Simulation summary

According to DFT (PBE), a (11-20)-oriented surface of trigonal MnZnOS (No. 156) (7.3-Å-thick slab) has a nearest-neighbor distance averaged over all atoms of 2.039 angstrom, a slab thickness between the outermost nuclei of 6.386 angstrom and a shortest interatomic distance d_min of 1.901 angstrom. At the DFT (PBE) level, the (11-20) surface of Si3C2Sn (P3m1) (5.3 Å film) shows a nearest-neighbor distance averaged over all atoms of 1.950 angstrom, a slab thickness between the outermost nuclei of 4.594 angstrom and a shortest interatomic distance d_min of 1.326 angstrom. According to DFT (PBEsol), a (110)-oriented surface of inverse Heusler Mn2CoAl (8.0-Å-thick slab) (remark: doubtful) has a nearest-neighbor distance averaged over all atoms of 2.380 angstrom, a slab thickness between the outermost nuclei of 6.286 angstrom and a shortest interatomic distance d_min of 2.292 angstrom. At the DFT (r2SCAN) level, a (010)-oriented surface of orthorhombic ordered Mg0.25Cd0.25Zn0.5O (No. 38) (7.9-Å-thick slab) shows a nearest-neighbor distance averaged over all atoms of 1.910 angstrom, a slab thickness between the outermost nuclei of 6.915 angstrom and a shortest interatomic distance d_min of 1.867 angstrom. According to DFT (PBE), a (001) film of LaSb (about 13 Å thick, with Lu for the outermost La) has a nearest-neighbor distance averaged over all atoms of 3.113 angstrom, an out-of-plane distance between the outermost atoms of 9.818 angstrom and a minimum distance d_min from a substitution site to any atom in the rest of the slab of 2.979 angstrom. According to DFT (PBEsol), a (100)-oriented surface of monoclinic ordered Sc0.6Al0.4N (No. 12) (4.4-Å-thick slab) has a nearest-neighbor distance averaged over all atoms of 1.901 angstrom, a slab thickness between the outermost nuclei of 3.287 angstrom and a shortest interatomic distance d_min of 1.822 angstrom. According to DFT (PBE), the (110) surface of Ta2MoCo (Fm-3m) (6.7 Å film) has a nearest-neighbor distance averaged over all atoms of 2.653 angstrom, a slab thickness between the outermost nuclei of 4.401 angstrom and a shortest interatomic distance d_min of 2.592 angstrom. At the DFT (PBEsol) level, the (11-20) surface of ZrNbCN (R3m) (6.4 Å film) shows a nearest-neighbor distance averaged over all atoms of 2.105 angstrom, a slab thickness between the outermost nuclei of 4.774 angstrom and a shortest interatomic distance d_min of 2.031 angstrom. According to DFT (PBE), a (110)-oriented surface of tetragonal CrNbO4 (No. 109) (4.7-Å-thick slab) has a nearest-neighbor distance averaged over all atoms of 1.868 angstrom, a slab thickness between the outermost nuclei of 4.314 angstrom and a shortest interatomic distance d_min of 1.847 angstrom. At the DFT (PBEsol) level, a (001)-oriented surface of tetragonal Fe2Si (No. 139) (17.6-Å-thick slab) shows a nearest-neighbor distance averaged over all atoms of 2.363 angstrom, a slab thickness between the outermost nuclei of 16.12 angstrom and a shortest interatomic distance d_min of 2.349 angstrom. At the DFT (LDA) level, a (10-10)-oriented surface of 2H delafossite CuGaO2 (7.6-Å-thick slab) shows a nearest-neighbor distance averaged over all atoms of 1.840 angstrom, a slab thickness between the outermost nuclei of 6.725 angstrom and a shortest interatomic distance d_min of 1.807 angstrom. At the DFT (PBE) level, a (001)-oriented surface of orthorhombic CdAs (No. 61) (4.1-Å-thick slab) shows a nearest-neighbor distance averaged over all atoms of 2.564 angstrom, a slab thickness between the outermost nuclei of 2.002 angstrom and a shortest interatomic distance d_min of 2.547 angstrom.